monoclinic Ag₂In₂STe₃ in C2 | HSE06 + spin-orbit coupling | intrinsic electrical conductivity divided by the relaxation time at 600 K: 0.00031 ×10¹⁸ per Ω m s | intrinsic electrical conductivity divided by the relaxation time at 900 K: 0.013 ×10¹⁸ per Ω m s
tetragonal AsFeO₆V in P4₂nm | r²SCAN+U | u_rms,∥c(Fe, 298 K): 0.057 Å | rms vibrational amplitude of iron in a direction perpendicular to c at 298 K: 0.063 Å | u_rms,∥c(V, 298 K): 0.051 Å | rms vibrational amplitude of vanadium in a direction perpendicular to c at 298 K: 0.061 Å | u_rms,∥c(As, 298 K): 0.049 Å | rms vibrational amplitude of arsenic in a direction perpendicular to c at 298 K: 0.052 Å
orthorhombic Ca₃N₃Ta in Cmcm, at 300 K | r²SCAN | κph ∥ a: 5.0 W/(m K) | κL,b: 5.8 W/(m K) | lattice thermal conductivity along the c axis: 6.7 W/(m K)
tetragonal AlBaGaSe₄ in P4/nbm, n-type conduction | HSE06 + spin-orbit coupling | thermopower S with 1e+18 carriers/cm³ at 300 K: -354 μV K⁻¹ | thermopower S with 1e+19 carriers/cm³ at 300 K: -170 μV K⁻¹ | thermopower S with 1e+20 carriers/cm³ at 300 K: -47 μV K⁻¹
monoclinic BiLu₃O₃ in C2/m | r²SCAN | formation energy: -2.97 eV per atom
monoclinic FRbS₂Zr in P2₁/m, at 300 K | r²SCAN+rVV10 | phonon thermal conductivity: 1.6 W/(m K) | monoisotopic lattice thermal conductivity: 1.6 W/(m K) | lattice thermal conductivity of a polycrystal with 100 nm grains: 1.4 W/(m K) | phonon thermal diffusivity Dph: 1.0 mm²/s | ρc_v: 1.55 MJ/(m³ K) | mode-heat-capacity-weighted average anharmonic linewidth as a percentage of frequency: 3.7
monoclinic BiO₃Sr in P2₁/c | r²SCAN | hole Fröhlich coupling constant: 2.3 | Fröhlich α for electrons: 1.2
monoclinic Sn₂Te₅ in C2/m | HSE06 + spin-orbit coupling | relaxation-time-normalized electrical conductivity of the undoped crystal along its most conductive axis at 300 K: 0.0050 ×10¹⁸ per Ω m s | relaxation-time-normalized electrical conductivity of the undoped crystal along its most conductive axis at 600 K: 0.29 ×10¹⁸ per Ω m s | relaxation-time-normalized electrical conductivity of the undoped crystal along its most conductive axis at 900 K: 1.5 ×10¹⁸ per Ω m s | second-highest principal conductivity over scattering time at 300 K without doping: 0.00098 ×10¹⁸ per Ω m s | second-highest principal conductivity over scattering time at 600 K without doping: 0.059 ×10¹⁸ per Ω m s | second-highest principal conductivity over scattering time at 900 K without doping: 0.32 ×10¹⁸ per Ω m s
triclinic AgP₁₅ in P1̄, hole-type charge carriers | r²SCAN + spin-orbit coupling (remark: The undoped crystal's own electrons and holes change the coefficient by 10 μV/K or more up to 10¹⁸ per cm³ at 900 K, and the second set's often at heavier doping and lower temperature too. Those values hang on the gap, and on giving electrons and holes the same relaxation time. r2SCAN usually makes a gap too narrow. HSE06 gives these bands a gap of 1.64 eV) | (S²σ/τ)_max at T = 300 K: 13 ×10¹⁰ W/(m K² s) | (S²σ/τ)_max at T = 600 K: 19 ×10¹⁰ W/(m K² s) | (S²σ/τ)_max at T = 900 K: 21 ×10¹⁰ W/(m K² s)
FeGa3 in P42/mnm | r²SCAN | vibrational free energy F_vib at T = 50 K: 34 meV atom⁻¹ | vibrational free energy F_vib at T = 100 K: 31 meV atom⁻¹ | vibrational free energy F_vib at T = 200 K: 14 meV atom⁻¹ | vibrational free energy F_vib at T = 298 K: -13 meV atom⁻¹ | vibrational free energy F_vib at T = 600 K: -140 meV atom⁻¹ | vibrational free energy F_vib at T = 1000 K: -367 meV atom⁻¹
orthorhombic FeMg₁₄O₁₆Zn in Pmmm | r²SCAN+U and HSE06 | electronic dielectric constant: 3.17 | ionic dielectric constant: 7.51 | refractive index: 1.78 | n_max − n_min: 0.014 | sub-gap reflectivity R: 0.079 | electronic polarisability: 30.1 Å³ per formula unit
Cu2InAlSe3S in P1 | r²SCAN | powder d_eff: 25.9 pm/V | maximum second-order NLO coefficient d for co-polarized fundamental and SH waves: 46.2 pm/V | Miller's rule coefficient Δ: 0.074 pm/V
cubic Ba₂O₆PtZr in Fm3̄m, at 600 K | r²SCAN | ω at 50% κph accumulation (100 nm grains): 87 1/cm | ω at 90% κph accumulation (100 nm grains): 293 1/cm
monoclinic Ga₂O₉Y₄ in P2₁/c, at 600 K | r²SCAN | lattice thermal conductivity along the a axis within a single 100 nm grain: 1.6 W/(m K) | lattice thermal conductivity along the b axis within a single 100 nm grain: 1.5 W/(m K) | lattice thermal conductivity along the c axis within a single 100 nm grain: 1.4 W/(m K)
orthorhombic InN₄PZn₂ in Pmn2₁ | r²SCAN | high-frequency edge of the phonon DOS: 959 1/cm | highest long-wavelength LO phonon frequency ωLO: 959 1/cm | average phonon frequency: 435 1/cm | Debye characteristic temperature from the first moment of the phonon spectrum: 835 K | largest gap in the vibrational density of states (VDOS): 157 1/cm | zero-point vibrational energy (ZPVE): 81.0 meV atom⁻¹
Ca5Cr3O12Cl in P63 | r²SCAN+U | Ca-projected mean phonon frequency: 202 1/cm | Cr-projected mean phonon frequency: 379 1/cm | Cl-projected mean phonon frequency: 161 1/cm | O-projected mean phonon frequency: 415 1/cm